Simulation summary

V2WMo (Fm-3m, No. 225), substrate: MgO(001) by r²SCAN → strain at the best simple match to MgO(001) 2.9 %, strain at the best match to MgO(001) that keeps its symmetry 2.9 %, strain at the best simple match to MgO(001) that keeps its symmetry 2.9 %, smallest cell that fits MgO(001) within 2% 150 Å²